DFT results

When FeCo2Pt (space group P4mm, tetragonal) is calculated with DFT-PBEsol, the E_form is -0.04 eV atom⁻¹. We ran DFT-r2SCAN on a neutral Au-on-Rh antisite defect (Au_Rh) in Y3Rh2AuIn3 (space group P31m, trigonal) (27-site supercell, all Δμ = 0 relative to the elemental phases) and found that its E_form is -0.32 eV. We ran PBEsol+D3(BJ) on bismuth phosphate (BiPO4) (space group Cmcm, orthorhombic) and found that its theoretical minimum vertical band gap is 4.066 eV. We ran DFT-r2SCAN on a Mn dopant on a Zn site (Mn_Zn) in zinc molybdate (ZnMoO4) (space group P2/c, monoclinic) (1 out of 4) and found that its net spin magnetic moment per cell is 5 Bohr magnetons and its highest spin moment of any atom is 4.142 Bohr magnetons.